* hydroxylated α-Al$_{2}$O$_{3}$(1$\bar{1}$02) slab bearing 4.1 terminal and 4.1 bridged OH per square nanometer of surface, band of the rock of CH3 bonded to Si (mixed with the antisymmetric Si-C stretch of CH3 bonded to Si; the 3rd highest in wavenumber of 3 such; 2 modes per cell) at the reacting site after the step O-H* + SiMe3(NMe2) → O-SiMe3* + HNMe2, cell area 1.2 nm²: r2SCAN+rVV10 (remark: the product may have lower forms) relative contribution of the named vibration to the band 75 %
* breaking of the Mo-O bond in a cluster model of MoO$_{3}$, MoO$_{2}$(OH)-OMoO$_{2}$OH, on reaction with HF in the aqueous phase, 1 further explicit water, 1 mol/L etchant, metal-first pathway (the new group binds the metal first): LC-ωPBE-D3(BJ)/SMD//B3LYP-D4 (remark: this method missed its lab check; no saddle was found, so a constrained structure stands in for it; includes the metal's uptake of water; the metal may hold too few waters; forms with a further bridge, which can be much lower, were left out) G(TS2) − G(separated reactants) for the Mo–O bond-breaking step at 25 °C 26.5 kJ/mol
* amorphous 5:1:6 indium-gallium-zinc oxide, O atom (bonded to 2 In and 1 Ga; to 3 In and 1 Ga without the defect; 2.69 Å from the defect) at an O vacancy (charge 0; the missing O was bonded to 2 In and 1 Ga; nearest metals In at 1.6 Å, Ga at 1.7 Å, In at 2.4 Å, Zn at 3.3 Å and In at 3.6 Å): LAK on r2SCAN geometries (remark: such values missed their lab check; a learned potential made the glass; it may ionize in a larger cell) ¹⁷O quadrupolar coupling constant C_Q -4.72 MHz
* reaction Ir(EtCp)(cod)* → Ir(cyclo[CCH2CH2CHCHCH2CH2CH])(EtCp)* + H* on Ir(111) precovered with 5.6 CO per nm², 1.61 nm² cell, cod: 1,5-cyclooctadiene: harmonic transition-state theory on RPBE//rev-vdW-DF2 (remark: the barrier may be too high, as the path starts above the reactants' lowest state; any barrier to entering the layer is left out; may be too fast, as any rise to the separated fragments isn't counted) log10(reaction probability per collision from the gas) at 300 °C, site blocking by the layer ignored -29.9
* CH$_{2}$CCHC(a) → CH$_{2}$CCC(a) + H(a) on CoSi$_{2}$(110)-Co/Si: RPBE//rev-vdW-DF2 E$_{a}$ from the adsorbed reactant 1.11 eV
* gaseous Cr(C2H4)(CO)5, name: pentacarbonyl(ethylene)chromium: binary-encounter-Bethe (BEB) theory on G0W0 levels//ωB97X-D3(BJ) (remark: not checked against measurements) maximum total ionisation cross section by electron impact 24.9 Å², electron ionization (EI) cross-section peak energy 89 eV
* monoclinic ZrO2 in P21/c, Mg on Zr's site next to a vacancy of O, charge -1, spin 1/2, on the O site with 3 Zr at a mean 2.09 Å, about C1 symmetry, nucleus: Zr with 6 O at 2.04 to 2.26 Å, with the most spin: PBEsol on HSE06 geometries net unpaired spin inside the atomic Voronoi polyhedron 0.337 electrons
* reaction Ru(C2H5)Cp(CO)2* → RuCp(CO)2* + C2H5* on Ru(10-11): harmonic transition-state theory on optB88-vdW//rev-vdW-DF2 (remark: the same calculation in rev-vdW-DF2 missed its lab check on barriers) lg(k$_{fwd}$/s⁻¹) at 200 °C 4.9, lg(k$_{fwd}$/s⁻¹) at 300 °C 6.6, lg(k$_{fwd}$/s⁻¹) at 400 °C 7.7, log10 of the site-normalized backward rate constant in s⁻¹ at unit coverages, 300 °C -4.9
* α-quartz GeO2 in P3121, F on O's site next to Y on Ge's site, charge -1, spin 1/2, about C1 symmetry, nucleus: O with 1 Ge at 1.69 Å and 1 Y at 2.09 Å, 3.38 Å from the atom with the most spin: r2SCAN on HSE06 geometries (remark: this charge is never the stable one; in a test radical the isotropic part was over 25% off the all-electron value) ¹⁷O isotropic hyperfine coupling constant -18.8 MHz, anisotropic ¹⁷O hyperfine coupling constant b (A∥ = a + 2b) -1.34 MHz
* the gas-phase ligand exchange MoCl5 + In(CH3)3 → Mo(CH3)Cl4 + In(CH3)2Cl: ωB97M-V//ωB97X-D3(BJ) (remark: not checked against measurements) heat of reaction ΔH at 298 K -88.9 kJ/mol, reaction free energy ΔG at 100 °C and 1 bar -87.6 kJ/mol, reaction free energy ΔG at 200 °C and 1 bar -87.4 kJ/mol, reaction free energy ΔG at 300 °C and 1 bar -87.3 kJ/mol, reaction free energy ΔG at 400 °C and 1 bar -87.2 kJ/mol
* Ga$_{2}$O$_{3}$ in the amorphous state, Ga atom (bonded to 5 O; 3.42 Å from the defect) at interstitial H (charge -1; as a hydroxyl; nearest metals Ga at 2.5 Å, Ga at 2.5 Å, Ga at 2.7 Å, Ga at 2.9 Å and Ga at 3.1 Å): LAK on r2SCAN geometries (remark: such values missed their lab check; a learned potential made the glass; metals trap two of the electrons) C_Q(⁷¹Ga) -14.9 MHz
* F_O-doped TiO$_{2}$ anatase (I41/amd) at 3.12% O-site occupancy (1.8×10^21 cm^-3), neutral dopants arranged periodically, fixed undoped r2SCAN cell, without spin-orbit interaction: LAK on r2SCAN geometries (remark: not checked against measurements) root-mean-square matrix element for electron scattering by dopants, multiplied by the cell volume, at wavevector transfer 0.66 Å⁻¹ and 0.12 eV from the band edge 2 eV Å³
* indium gallium oxide (amorphous, 1 In per 5 Ga), O atom (bonded to 3 Ga; 2.45 Å from the defect) at interstitial H (charge -1; as H on metal; nearest metals Ga at 1.6 Å, Ga at 1.9 Å, Ga at 2.6 Å, Ga at 2.9 Å and Ga at 3.0 Å): LAK on r2SCAN geometries (remark: such values missed their lab check; a learned potential made the glass; usually not the lowest form at this charge) ¹⁷O quadrupolar coupling constant C_Q 5.93 MHz
* HfF$_{4}$ (100) surface, reaction Hf(OH)3* + F* → Hf vacancy + HfF(OH)3(g) at a top Hf atom (originally bonded to 6 F), 1.52 nm² surface cell: r2SCAN+rVV10 (remark: not checked against measurements) etch product desorption energy 4.44 eV
* interfacial Pd in the Rh(111)/Si$_{3}$N$_{4}$(0001) coincidence interface (beta polymorph of Si$_{3}$N$_{4}$), solute substitution for Rh at a distance of 1.1 Å from the interface plane, one solute per 1.56 nm², 25:3 surface-cell coincidence, 30° rotation, strain on Si$_{3}$N$_{4}$ 2% and 2%: r2SCAN (remark: not checked against measurements; an idealized interface, with no sites tried inside the Si3N4) E$_{seg}$ relative to a substitutional site in bulk Rh (negative if bound) -0.38 eV
* amorphous 3:1:2 indium-gallium-zinc oxide, O atom (bonded to 2 In and 1 Ga; 3.33 Å from the defect) at an O vacancy with one H 2.8 Å away (charge -1; as H on metal; the missing O was bonded to 1 In, 1 Ga and 2 Zn; the metals nearest to the vacant site are Ga at 1.5 Å, In at 1.8 Å, Zn at 2.7 Å, Zn at 2.9 Å and Zn at 3.0 Å): HSE06 on r2SCAN geometries (remark: such values missed their lab check; a learned potential made the glass; it may ionize in a larger cell; metals trap two of the electrons, and in HSE06 such forms are almost never as stable as charge +1) ¹⁷O quadrupolar coupling constant C_Q 5.12 MHz
* hafnium zirconium oxide (HfZrO$_{4}$) in Pc, No. 7, Ta–Al complex ($\mathrm{Ta_{Hf}}$–$\mathrm{Al_{Zr}}$), polar orthorhombic phase, Hf and Zr in alternate (001) planes, charge -2, atom: Al with 6 O at 1.90 to 2.03 Å, part of the defect: HSE06 ΔSCF on r2SCAN geometries (remark: such values missed their lab check, which had only other elements) Al 2p core-level binding energy shift relative to substitutional Al on the Hf site in charge state -1 -0.27 eV
* Ge(110):F with one F per top Ge, etch step (*Ge)(*GeF)GeF2 + H(g) → (*Ge)GeHF2 + *GeF• (H• breaking the Ge-Ge chain bond; once the site has reacted with 1 F2), 1.36 nm² surface cell: HSE06-D3(BJ)//r2SCAN+rVV10 (remark: not checked against measurements) reaction energy with the separated reactants as the zero of energy -1.44 eV, reaction energy from the separated reactants to the product, at the best site found -1.49 eV
* cubic Y$_{2}$O$_{3}$ in Ia$\bar{3}$, No. 206, vacancy–F complex ($\mathrm{Vac_{O}}$–$\mathrm{F_{O}}$), in the lowest-energy configuration along its migration path: HSE06 (remark: the pair may not be bound; a rival form or path lies close; not checked against measurements) relaxation volume of the defect with charge +3, electron chemical potential at the VBM 5.3 Å^3, relaxation volume of the defect with charge +3, electron chemical potential at the CBM 19.2 Å^3
* amorphous In-Ga-Zn oxide (In:Ga:Zn = 1:1:2), Ga atom (bonded to 4 O at 1.83 to 1.86 Å), defect-free, quenched sample 8: r2SCAN with semicore states (remark: such values missed their lab check; a learned potential made the glass) C_Q(⁷¹Ga) 22.1 MHz
* amorphous SiO2 with 4.1 Si-CH3 per nm², one impact of a neutral 35 eV Ar atom, incident along the normal, on a line that passes 0.98 Å from H 1.2 Å above the top and 1.54 Å from H 1.4 Å above the top, slab at 0 K, depths below the host's highest atom, negative above it: r2SCAN molecular dynamics (remark: the total energy wasn't well conserved; one trajectory, not a mean; a learned potential made the glass) projectile kinetic energy at 1 fs 35.00 eV, projectile kinetic energy at 6 fs 34.75 eV, projectile kinetic energy at 11 fs 33.24 eV, projectile kinetic energy at 16.1 fs 29.08 eV, projectile kinetic energy at 22.5 fs 22.93 eV, projectile kinetic energy at 29 fs 17.97 eV
* Al-doped antipolar orthorhombic Pbca Hf$_{0.5}$Zr$_{0.5}$O$_{2}$ with 12.5% Al on the cation sites and 3.12% charge-compensating O vacancies on the O sites, epitaxially strained to the (001) plane of the polar phase at 0% biaxial strain, in its own lowest-energy orientation, single Hf$_{14}$Zr$_{14}$Al$_{4}$O$_{62}$ SQS: PBEsol (remark: not checked against measurements) shortest axis of the pseudocubic unit cell 4.995 Å, intermediate pseudocubic lattice constant 5.009 Å, max(a$_{pc}$, b$_{pc}$, c$_{pc}$) 5.218 Å
* wurtzite Al$_{0.67}$Sc$_{0.33}$N(0001) capacitor with short-circuited Pt(111) electrodes, 8 cation planes thick, ordered alloy with zigzag chains of the rarer cation, fcc Pt strained to fit the film, abrupt single-domain model, with Ta in place of the metal of the electrode's first plane at its top interface, polarized toward the top interface, planes counted from the interface that the polarization points away from: r2SCAN+rVV10 (remark: not checked against measurements; an electrode reconstructed) avg. cation Bader charge, cation plane no. 7 2.23 e, avg. cation Bader charge, cation plane no. 8 2.04 e
* monoclinic HfO$_{2}$($\bar{1}$11) with hydroxyl coverages of 2.3 OH/nm² (terminal) and 2.3 OH/nm² (bridging), reaction W(CO)6 → W(CO)5* + CO (neutral ligand's displacement), 1.31 nm² surface cell: r2SCAN+rVV10 (remark: not checked against measurements) reaction energy from separated reactants to separated products -0.04 eV, energy change from separated reactants to products still adsorbed on the surface -0.50 eV, desorption energy of the gas-phase product 0.46 eV
* Ag at the Ir(111)‖3C-SiC(111) coincidence interface, SiC being Si-terminated, one impurity atom per 0.77 nm², near-coincidence match of 4:3 surface cells, in-plane rotation 30°, misfit accommodated by straining SiC 1.9% and 1.9%: r2SCAN (remark: not checked against measurements; an idealized interface, with no sites tried inside the SiC) min E$_{seg}$ vs. substitutional solute in bulk Ir (E$_{seg}$ < 0: segregation favored) -0.81 eV
* water-induced Si–O bond scission in aqueous Si(OH)$_{3}$-OSi(OH)$_{2}$F (a molecular model of SiO$_{2}$), in neat water with 3 additional explicit waters, associative route: ωB97M-V/SMD//B3LYP-D4 (remark: this method missed its lab check) maximum Gibbs energy rise from the reactants or any minimum to a later transition state at 25 °C 76.0 kJ/mol, log10 k (Eyring, per bond, k in s⁻¹, 25 °C, pure water) -0.5
* Cu(001)/P4mm-PbTiO$_{3}$(001)/Cu(001) junction in short circuit, 17 cation monolayers, TiO$_{2}$ terminal planes, fcc Cu electrodes at the film's in-plane lattice, atomically sharp monodomain model, interface from which P points away: r2SCAN+rVV10 (remark: not checked against measurements; the electrode is strained by up to 8.7%) distance between the film's outermost cation plane and the first electrode plane 2.22 Å, buckling of the interfacial electrode plane 0.00 Å, Bader charge summed over the near half of the electrode, per interface area 2.57 e/nm², average net Bader charge of the outermost O in the film -1.21 e, maximum height of the film's O atoms above its outermost cation plane 0.29 Å
* a-La$_{2}$O$_{3}$/a-HfO$_{2}$ interface with a nearby oxygen vacancy, d = 0.4 Å from interface 2 into a-La$_{2}$O$_{3}$, first shell 1 Hf / 3 La, E$_{F}$ = E$_{V}$ (a-La$_{2}$O$_{3}$), μ ref. O$_{2}$ molecule: HISS (remark: one site in one model; not checked against measurements) formation energy for a defect charge of +1 2.38 eV, formation energy for a defect charge of 0 6.74 eV
* subsurface interstitial O under the Si-terminated C49-TiSi$_{2}$(021) surface, axes a < c < b, the most weakly bound atom of an adsorbed layer of 9.8 O atoms/nm² (8 per cell), with the others left on the surface, most stable site up to 2.37 Å deep: rev-vdW-DF2 (remark: the real surface would probably be partly covered by its own adatoms; the layer reconstructs the surface, and other reconstructions may be lower; a whole plane shifted sideways, so it may depend on the slab's size; metastable, as a structure with another adatom moved lies over 1 eV lower) largest O-induced displacement of a host atom (all O atoms in the cell combined) 1.04 Å, host-lattice strain energy per cell due to all O atoms 4.67 eV
* reaction 2 [AlH(CH3)2]2(g) + 1/4 [CuCl]4(g) → CuAl(s) + 2 Al(CH3)3(g) + Al(CH3)2Cl(g) + 2 H2(g): CCSD(T) with measured sublimation enthalpies and rev-vdW-DF2's formation energy of the solid ΔH_298K for the reaction -0.19 eV
* gaseous SnHBr, name: bromohydridotin: binary-encounter-Bethe (BEB) theory on Hartree-Fock orbitals with an ωB97M-V threshold (remark: this method missed its lab check) maximum total ionisation cross section by electron impact 9.13 Å²
* α-GaN, Fe–Be complex ($\mathrm{Fe_{Ga}}$–$\mathrm{Be_{Ga}}$), charge -1, spin 5/2, about C1 symmetry, nucleus: Fe with 4 N at 1.95 to 1.99 Å, part of the defect and with the most spin: DD-PBE0 on HSE06 geometries net unpaired spin inside the atomic Voronoi polyhedron 4.066 electrons